[optB88-vdW//rev-vdW-DF2] an adlayer of N(CH3)3 on Al-terminated γ-TiAl(110), 1.37 nm² cell (remark: not checked against measurements): average adsorption energy per adsorbate at a coverage of 0.7 nm⁻² (negative if bound) = -1.12 eV, average adsorption energy per adsorbate at a coverage of 1.5 nm⁻² (negative if bound) = -1.08 eV, average adsorption energy per adsorbate at a coverage of 2.2 nm⁻² (negative if bound) = -0.99 eV, average adsorption energy per adsorbate at a coverage of 2.9 nm⁻² (negative if bound) = -0.88 eV
[rev-vdW-DF2] CH3* on Ru/Si-terminated RuSi(110) (CsCl-type), A = 0.97 nm² (remark: not checked against measurements): average adsorption energy per adsorbate at a coverage of 1.0 nm⁻² (negative if bound) = -1.84 eV, average adsorption energy per adsorbate at a coverage of 4.1 nm⁻² (negative if bound) = -1.88 eV, average adsorption energy per adsorbate at a coverage of 6.2 nm⁻² (negative if bound) = -1.82 eV, average adsorption energy per adsorbate at a coverage of 7.2 nm⁻² (negative if bound) = -1.81 eV, average adsorption energy per adsorbate at a coverage of 8.2 nm⁻² (negative if bound) = -1.78 eV, average adsorption energy per adsorbate at a coverage of 9.3 nm⁻² (negative if bound) = -1.68 eV
[optB88-vdW//rev-vdW-DF2] CO overlayer on Mo(321), A = 1.11 nm² (remark: the surface itself rearranges; at best metastable in rev-vdW-DF2; a forced packing, past saturation; lies above a mixture of thinner and denser layers in rev-vdW-DF2): average adsorption energy per adsorbate at a coverage of 18.9 nm⁻² (negative if bound) = -1.07 eV
[r2SCAN+rVV10//rev-vdW-DF2] NH3 adlayer/ε-TaN(10-11) (N-terminated), A = 1.12 nm² (remark: not checked against measurements): average adsorption energy per adsorbate at a coverage of 0.9 nm⁻² (negative if bound) = -1.84 eV, average adsorption energy per adsorbate at a coverage of 3.6 nm⁻² (negative if bound) = -1.66 eV, average adsorption energy per adsorbate at a coverage of 4.5 nm⁻² (negative if bound) = -1.38 eV, average adsorption energy per adsorbate at a coverage of 5.4 nm⁻² (negative if bound) = -1.19 eV
[optB88-vdW//rev-vdW-DF2] an adlayer of CH3 on Si-terminated CoSi2(111), 1.12 nm² cell (remark: not checked against measurements; the surface itself rearranges; at best metastable in rev-vdW-DF2; a forced packing, past saturation): average adsorption energy per adsorbate at a coverage of 13.5 nm⁻² (negative if bound) = -1.13 eV
[RPBE//rev-vdW-DF2] an adlayer of AlCl on W(110), 1.14 nm² cell (remark: not checked against measurements; at best metastable in rev-vdW-DF2; a forced packing, past saturation): average adsorption energy per adsorbate at a coverage of 14.1 nm⁻² (negative if bound) = -1.21 eV
[rev-vdW-DF2] an adlayer of C6H6 on Ru(10-11), 0.93 nm² cell (remark: not checked against measurements): average adsorption energy per adsorbate at a coverage of 1.1 nm⁻² (negative if bound) = -2.67 eV, average adsorption energy per adsorbate at a coverage of 2.2 nm⁻² (negative if bound) = -2.32 eV, average adsorption energy per adsorbate at a coverage of 3.2 nm⁻² (negative if bound) = -1.87 eV
[RPBE//rev-vdW-DF2] an adlayer of vtms on Al-terminated θ-CuAl2(001), 1.83 nm² cell, vtms: vinyltrimethylsilane, SiC5H12 (remark: not checked against measurements; the surface itself rearranges; a forced packing, past saturation): average adsorption energy per adsorbate at a coverage of 3.3 nm⁻² (negative if bound) = 0.40 eV, average adsorption energy per adsorbate at a coverage of 3.8 nm⁻² (negative if bound) = 1.01 eV, average adsorption energy per adsorbate at a coverage of 4.4 nm⁻² (negative if bound) = 1.89 eV